K4Cl3Br (Pmmm) was studied in DFT (PBE), where its volume equals 30 Å³/atom.